Calculated properties

GaHgTeI, cadmium incorporated on the gallium sublattice (CdGa) in a sheet, sublattice concentration 1/9 by HISS (remark: doubtful) => valence band maximum below the vacuum level 6.03 eV
orthorhombic GaZnNO(010) surface (Pmc2_1, no. 26), 16.7 Å thick layer by HSE06 => valence band maximum below the vacuum level 6.41 eV
orthorhombic Sr3SiCl2(010) surface (Immm, no. 71), 13.2 Å thick layer by HISS => valence band maximum below the vacuum level 1.98 eV
rhombohedral InSbSnS(11-20) surface (R3m, no. 160), 7.1 Å thick layer by r²SCAN+rVV10 => valence band maximum below the vacuum level 4.76 eV
trigonal NaKPH(11-20) surface (P3m1, no. 156), 14.9 Å thick layer by PBEsol => valence band maximum below the vacuum level 2.84 eV
LaSeO3F (P21/m), (010) surface, 14.7 Å film by r2SCAN (remark: doubtful: the cells may differ in a second way, such as a distortion that only some of them made, so their differences needn't come from the stated change) => valence band maximum below the vacuum level 6.79 eV
orthorhombic AlSc3N4(001) surface (Pmmn, no. 59), 12.3 Å thick layer by PBEsol => valence band maximum below the vacuum level 3.31 eV
tetragonal PdGd2BaO5(101) surface (P4/mbm, no. 127), 4.4 Å thick layer by r2SCAN => valence band maximum below the vacuum level 3.99 eV